Calculated properties

Compound; Symmetry; System; Functional; Remark; Result
LiAgBaF6; P312; -; DFT-r2SCAN; -; volume per atom 15.7 Å^3/atom
Gd4Mo4O11; Pbam; -; r2SCAN+U; -; ΔE_f -2.78 eV/atom
Y2ScN3; P-3m1; -; DFT-r2SCAN; -; calculated lowest direct bandgap 1.03 eV
Nd2HgO4; C2/m; -; DFT-r2SCAN; -; "shortest Hg–O distance 1.98 Å; shortest Nd–O distance 2.32 Å"
LaCo3O6; C2/m; at 600 K; r2SCAN+U; -; "phonon frequency below which 50% of the heat is carried 210 cm^-1; phonon frequency below which 90% of the heat is carried 352 cm^-1"
KErTe2; R-3m; -; r2SCAN+rVV10; -; "u_rms,∥c(K, 298 K) 0.127 Å; r.m.s. amplitude of thermal vibration of K transverse to the c-axis at T = 298 K 0.142 Å; u_rms,∥c(Er, 298 K) 0.112 Å; r.m.s. amplitude of thermal vibration of Er transverse to the c-axis at T = 298 K 0.100 Å; u_rms,∥c(Te, 298 K) 0.105 Å; r.m.s. amplitude of thermal vibration of Te transverse to the c-axis at T = 298 K 0.103 Å"
LiVP2O7; P21; -; r2SCAN+U; -; specific heat at constant volume at 298 K 0.749 J g⁻¹ K⁻¹
Sr4RhNbO8; Cmmm; n-type carriers; r2SCAN+SOC; -; "thermoelectric power at 900 K and a carrier density of 1e+18 cm⁻³ -597 uV/K; thermoelectric power at 900 K and a carrier density of 1e+19 cm⁻³ -398 uV/K; thermoelectric power at 900 K and a carrier density of 1e+20 cm⁻³ -202 uV/K; thermoelectric power at 900 K and a carrier density of 1e+21 cm⁻³ -55 uV/K"
YbBr2; Pbca; for T = 300 K; r2SCAN+rVV10; -; "third-order force as a percentage of the second-order force for classical thermal displacements 23; percent 4-phonon contribution to τ⁻¹ of heat-carrying phonons 7; coherences' conductivity κ_C as a percentage of total lattice thermal conductivity 20"
FeP3O9; Cc; -; DFT-HSE06; -; "high-frequency dielectric constant 2.82; refractive index n 1.68; birefringence Δn 0.019; sub-bandgap reflectance 0.064; electronic contribution to the polarizability 14.4 Å³ per formula unit"
Ruddlesden-Popper SrLa2Al2O7; I4/mmm; -; DFT-r2SCAN; -; "shortest Al–O distance 1.84 Å; shortest La–O distance 2.45 Å; shortest Sr–O distance 2.65 Å"
mazorite (Ba3(PO4)2); -; -; DFT-r2SCAN; -; specific heat at constant volume at 298 K 0.385 J g⁻¹ K⁻¹
bulk Janus 3R-MoSeS; -; -; r2SCAN+SOC; The undoped crystal's own electrons and holes change the coefficient by 10 μV/K or more up to 10¹⁸ per cm³ at 900 K, and the second set's often at heavier doping and lower temperature too. Those values hang on the gap, and on giving electrons and holes the same relaxation time. r2SCAN usually makes a gap too narrow. HSE06 gives these bands a gap of 1.33 eV; "intrinsic thermopower at 600 K -105 uV/K; intrinsic thermopower at 900 K -57 uV/K"
MgVF6; P-1; -; r2SCAN+U; -; "root-mean-square displacement of fluorine atoms along a at 298 K 0.123 Å; rms displacement u_rms of F along [010] at T = 298 K 0.121 Å; u_rms,∥c(F, 298 K) 0.118 Å"
Sr2MnTiO6; Fm-3m; -; r2SCAN+U; -; "average on-site IFC (Sr) 112 N/m; average on-site IFC (Mn) 427 N/m; average on-site IFC (Ti) 311 N/m; average on-site IFC (O) 187 N/m"
ZnInAlS4; I-4; -; DFT-r2SCAN; signs depend on the cell's orientation; "r41^el -1.66 pm/V; r63^el -1.62 pm/V; r51^el -0.36 pm/V; r13^el -0.35 pm/V"